Calculated properties

Task: estimate the r2SCAN+rVV10 result for the etch step (*O)3SiF + CF4(g) → (*O)2SiF2 + *OCF3 (CF4 breaking the Si-O back bond) on a-SiO2 with a surface fluorine concentration of 4.1 at./nm² (at the silicon atom that originally has one 1.56 Å Si-F bond and 1.61, 1.62 and 1.64 Å Si-O bonds, losing the 1.64 Å bond, 1.45 nm² per cell) (remark: not checked against measurements; one patch of a glass that a learned potential made; one site of one small amorphous model; the surface is metastable, as it has a lower form).
Answer: adsorption energy ΔE_ads of the unreacted species (more negative = more strongly bound) -0.33 eV and ΔE (separated reactants → product) -1.40 eV